Calculated properties

crystalline NbTiN2 on an a-HfSiO4 substrate, with 7 O/nm² at the interface by r2SCAN (remark: a learned potential made the glass; this method failed its lab check) -> effective work function 5.562 eV
CaTi on an a-SiO2 substrate by r2SCAN (remark: a learned potential made the glass) -> effective work function 3.031 eV, work function of the separated electrode 2.736 eV
Au3W on an a-HfO2 substrate by r2SCAN (remark: a learned potential made the glass; this method failed a lab check: effective work function on HfO₂) -> effective work function 4.705 eV
Fe3Nb on an a-SiO2 substrate by r2SCAN (remark: a learned potential made the glass) -> effective work function 3.885 eV, work function of the separated electrode 3.834 eV
crystalline Ta on an a-HfO2 substrate, with 4.5 O/nm² at the interface by r2SCAN (remark: a learned potential made the glass; this method failed its lab check) -> effective work function 3.696 eV
Cd3Al on an a-ZrO2 substrate by r2SCAN (remark: a learned potential made the glass; this method failed a lab check: effective work function on HfO₂) -> effective work function 3.697 eV
IrTa on an a-Al2O3 substrate by r2SCAN (remark: a learned potential made the glass; this method failed a lab check: effective work function on HfO₂) -> effective work function 4.089 eV
crystalline MoTiC2 on an a-HfSiO4 substrate, with 7 O/nm² at the interface by r2SCAN (remark: a learned potential made the glass; this method failed its lab check) -> effective work function 4.686 eV
BiGa on an a-SiO2 substrate by r2SCAN (remark: a learned potential made the glass) -> effective work function 4.207 eV, work function of the separated electrode 4.171 eV, unrelaxed work of separation 0.062 J/m²
crystalline IrZn on amorphous ZrO2 with 4.5 O/nm² between them by r2SCAN (remark: a learned potential made the glass; this method failed its lab check) -> effective work function 5.210 eV
Ir3Ti on an a-Al2O3 substrate by r2SCAN (remark: a learned potential made the glass; this method failed a lab check: effective work function on HfO₂) -> effective work function 4.655 eV
crystalline MoWN2 on amorphous HfSiO4 with 7 O/nm² between them by r2SCAN (remark: a learned potential made the glass; this method failed its lab check) -> effective work function 4.826 eV
Ru3Mg on an a-ZrO2 substrate by r2SCAN (remark: a learned potential made the glass; this method failed a lab check: effective work function on HfO₂) -> effective work function 3.821 eV
Hf3Sn on an a-Al2O3 substrate by r2SCAN (remark: a learned potential made the glass; this method failed a lab check: effective work function on HfO₂) -> effective work function 3.692 eV
crystalline Ag on an a-Al2O3 substrate, with 7 O/nm² at the interface by r2SCAN (remark: a learned potential made the glass; this method failed its lab check) -> effective work function 6.401 eV
crystalline Zr3HfN4 on an a-HfO2 substrate, with 2 O/nm² at the interface by r2SCAN (remark: a learned potential made the glass; this method failed its lab check) -> effective work function 3.894 eV
crystalline Ti3Os on an a-HfO2 substrate, with 7 O/nm² at the interface by r2SCAN (remark: a learned potential made the glass; this method failed its lab check) -> effective work function 3.874 eV
Cd3In on an a-ZrO2 substrate by r2SCAN (remark: a learned potential made the glass; this method failed a lab check: effective work function on HfO₂) -> effective work function 3.913 eV
Mn3W on amorphous Al2O3 by r2SCAN (remark: a learned potential made the glass; this method failed a lab check: effective work function on HfO₂) -> effective work function 4.181 eV
crystalline Zr on an a-HfO2 substrate, with 7 O/nm² at the interface by r2SCAN (remark: a learned potential made the glass; this method failed its lab check) -> effective work function 3.557 eV
Ni on an a-SiO2 substrate by r2SCAN (remark: a learned potential made the glass) -> effective work function 4.533 eV, work function of the separated electrode 4.508 eV, unrelaxed work of separation 0.875 J/m²
crystalline NbTiN2 on an a-ZrO2 substrate, with 7 O/nm² at the interface by r2SCAN (remark: a learned potential made the glass; this method failed its lab check) -> effective work function 5.005 eV
crystalline Ru3Hf on amorphous ZrO2 by r2SCAN (remark: a learned potential made the glass; this method failed its lab check) -> effective work function 3.926 eV
AlSn on an a-HfO2 substrate by r2SCAN (remark: a learned potential made the glass; this method failed a lab check: effective work function on HfO₂) -> effective work function 3.583 eV
La3Os on amorphous ZrO2 by r2SCAN (remark: a learned potential made the glass; this method failed a lab check: effective work function on HfO₂) -> effective work function 3.550 eV
largely disordered Ba3Hf on amorphous HfO2 with 4.5 O/nm² between them by r2SCAN (remark: a learned potential made the glass; this method failed its lab check) -> effective work function 3.519 eV
W3Sc on an a-SiO2 substrate by r2SCAN (remark: a learned potential made the glass) -> effective work function 3.495 eV, work function of the separated electrode 2.983 eV, unrelaxed work of separation 2.606 J/m²
crystalline V3AlN4 on an a-HfO2 substrate, with 7 O/nm² at the interface by r2SCAN (remark: a learned potential made the glass; this method failed its lab check) -> effective work function 4.073 eV
largely disordered Y3Tc on an a-HfO2 substrate, with 4.5 O/nm² at the interface by r2SCAN (remark: a learned potential made the glass; this method failed its lab check) -> effective work function 3.299 eV
crystalline Mo3Al on an a-HfSiO4 substrate, with 2 O/nm² at the interface by r2SCAN (remark: a learned potential made the glass; this method failed its lab check) -> effective work function 4.344 eV
crystalline W3TiN4 on amorphous HfSiO4 with 4.5 O/nm² between them by r2SCAN (remark: a learned potential made the glass; this method failed its lab check) -> effective work function 5.109 eV
crystalline TaC on an a-Al2O3 substrate by r2SCAN (remark: a learned potential made the glass; this method failed its lab check) -> effective work function 3.900 eV